- GaAs (space group F4̄3m, No. 216), Ga-site Cu in the core of the 90° Ga-core Shockley partial, Burgers vector 1/6⟨112⟩, line along ⟨110⟩, glide plane (111), core structure: glide set, with the double-period reconstruction, one defect per 16.0 Å of line: r²SCAN (remark: not checked against measurements) transition level above the bulk valence band (+2/0, at the core) 0.33 eV, transition level above the bulk valence band (+1/0, in the bulk) 0.01 eV, transition level above the bulk valence band (0/-1, in the bulk) 0.12 eV, transition level above the bulk valence band (-1/-2, in the bulk) 0.40 eV
- one N atom replacing one O atom in a-Ga₂O₃, charge 0, with N bonded to Ga at 1.88 Å, Ga at 1.94 Å, Ga at 1.99 Å: r²SCAN (remark: a learned potential made the glass) Bader charge of that N -1.18 e
- Co ad-cluster of 3 atoms on Ti(0001), lowest form found, unreacted with the surface: GGA-PBEsol (remark: the same calculation in r2SCAN+rVV10 missed its lab check; includes a change of the slab's own moment; the program warned about an electronic state; the slab's magnetism may be an artefact; its magnetic state differs between methods) binding energy per atom against isolated adatoms (positive if bound) 0.03 eV, energy to detach one atom as an isolated adatom 0.13 eV, energy per atom relative to the bulk metal 0.01 eV, binding energy per atom against free atoms (positive if bound) 5.81 eV
- HfCp2Cl2 adsorbed on dried amorphous SiO2, with strained, exposed Si and 1.4 free OH per nm², coverage 0.69 per nm², intact: HSE06-D3//r²SCAN+rVV10 (remark: the same calculation in r2SCAN+rVV10 missed its lab check; one small patch, and a learned potential made the glass; the surface is metastable, as it has a lower form) adsorption energy (negative if bound) -1.26 eV
- bare W(110) slab, reaction Hf(OtBu)4 → Hf(OtBu)3* + OtBu* (Hf(OtBu)4 = tetrakis(tert-butoxo)hafnium) at a full inhibitor layer of 3-hexyne (bound by hexyne → C6H9* + ½ H2; 3.4 per nm²), less one molecule per cell,, 1.48 nm² cell, gas at 10 Pa: transition-state theory on optB88-vdW//r²SCAN+rVV10 (remark: not checked against measurements; its electronic state is in doubt; the product can fall back, so it assumes a further step that takes 1 s; with estimated vibrations) log10 of the net rate per site in s⁻¹, ignoring competing reactions (150 °C) -26.0, log10 of the net rate per site in s⁻¹, ignoring competing reactions (250 °C) -25.2, log10 of the net rate per site in s⁻¹, ignoring competing reactions (350 °C) -24.6
- diamond cubic Si, W interstitial (Wᵢ), charge +1, spin 1/2, about C3v symmetry, nucleus: W with 10 Si at 2.43 to 2.79 Å, part of the defect and with the most spin: PBEsol on HSE06 geometries (remark: sensitive to the k-mesh) net spin on the atom (in its Voronoi cell) 0.120 electrons
- HfO₂ in the monoclinic P21/c phase, Al substituting on 3.12% of cation sites and F on 1.56% of anion sites, stress-free, one quasi-random Hf31AlO63F cell: HSE06 on r²SCAN+rVV10 geometries (remark: not checked against measurements) energy relative to the polar Pca21 phase -69.1 meV per formula unit
- Si₂N₂O (space group Cmc2₁, No. 36), N vacancy defect (Vac_N), charge +2, spin 1/2, about C1 symmetry: DD-PBE0 on HSE06 geometries (remark: this charge is never the stable one) net spin on all the N atoms 0.23 electrons, net spin on all the O atoms 0.09 electrons, net spin on all the Si atoms 0.68 electrons
- aqueous [AlF6]³⁻, octahedral, singlet: B3LYP-D4/C-PCM with no outer waters zero-point energy 30.6 kJ/mol, harmonic wavenumber of the symmetric stretch of the bonds to Al 472 cm-1, coordination number of Al 6
- hexagonal ReB₂, r2SCAN structure: r²SCAN + spin-orbit coupling + Boltzmann transport with a constant mean free path (remark: the same calculation in r2SCAN missed its lab check; the mean Hall coefficient's sign depends on the scattering that is assumed; so anisotropic that a polycrystal's value can lie far from the mean) ordinary weak-field Hall coefficient at 295 K (negative if electron-like) (field along a) 1.70 ×10⁻¹⁰ m³/C, ordinary weak-field Hall coefficient at 295 K (negative if electron-like) (field along c) -2.27 ×10⁻¹⁰ m³/C, ordinary weak-field Hall coefficient at 295 K (negative if electron-like) (averaged over directions) 0.374 ×10⁻¹⁰ m³/C
- wurtzite GaN with Sc on 25% of the cation sites, (0001) film at +2% biaxial strain, one quasi-random Ga36Sc12N48 cell, uniform polarization reversal through the layered hexagonal structure: HSE06 on r²SCAN+rVV10 geometries calculated band gap (at the transition state) 2.99 eV
- gas-phase reaction Al(CH3CH(CH2)CH3)2(CH3) → AlH(CH3CH(CH2)CH3)(CH3) + CH3C(CH2)CH3: ωB97M(2)//PBE0-D3(BJ) (remark: the same calculation in ωB97M-V missed its lab check) reaction enthalpy at 298 K 104.4 kJ/mol